DFT results

| Crystal | Case | Method | Remark | Computed band gap (counting any defect levels) [eV] |
|---|---|---|---|---|
| tetragonal (P42/nmc) ZrO2 with N on 6.25% of the anion sites and compensating vacancies on 3.12% of the O sites | stress-free, Zr32O58N4 cell | HSE06 on r2SCAN+rVV10 geometries | not checked against measurements | 4.86 |